Q: What does r2SCAN meta-GGA give for rhombohedral CoFe$_4$Ge$_2$ in R$\bar{3}$m, No. 166?
A: The D(E) averaged from about 0.2 eV below to about 0.2 eV above E$_F$ is 0.564 states/eV per atom, the electron spin polarization in an energy window around E$_F$ is -19.68 % and the highest spin magnetic moment among all atomic sites is 2.587 μ_B.

Task: estimate the r2SCAN+D3(BJ) result for orthorhombic CBr$_4$N$_2$S$_3$ in Pna2$_1$, No. 33 (at p = 3 GPa).
Answer: harmonic mean of the directional hole effective masses 2.112 m_0

Q: What does r2SCAN meta-GGA give for hexagonal Ti$_3$Hf$_3$GeSi$_2$ in P$\bar{6}$2m, No. 189?
A: The lattice parameter a is 7.021 Å, the cell length c is 3.644 Å, the mass per unit volume is 8.622 g/cm3 and the average nearest-neighbor distance is 2.659 Å.

Task: estimate the HISS result for tetragonal WMnB in P4/mbm, No. 127 (using the MoWB cell parameters).
Answer: D(E) averaged from about 0.4 eV below to about 0.4 eV above E$_F$ 0.217 states/eV per atom, electron spin polarization in an energy window around E$_F$ -19.64 % and highest spin magnetic moment among all atomic sites 4.110 μ_B

Q: What does vdW-DF-C09 give for La2PdGa3 in Fmmm (on the lattice of Sr2PdGa3)?
A: The D(E) averaged from about 0.4 eV below to about 0.4 eV above E$_F$ is 0.877 states/eV per atom.

Task: estimate the HSE12 result for trigonal HfSrSb$_2$O$_8$ in P$\bar{3}$m1, No. 164.
Answer: calculated smallest direct gap 4.603 eV and median energy of optical transitions 10.25 eV

Q: What does MACE-MPA-0 (machine-learned potential) give for orthorhombic InFe$_5$ in Cmmm, No. 65 (remark: without LO-TO splitting)?
A: The maximum zone-center phonon frequency (no LO-TO splitting) is 280 cm-1.

Q: What does HSE06 hybrid DFT give for hexagonal In$_3$Pd$_2$Y in P6/mmm, No. 191?
A: The D(E) averaged from about 0.2 eV below to about 0.2 eV above E$_F$ is 0.363 states/eV per atom.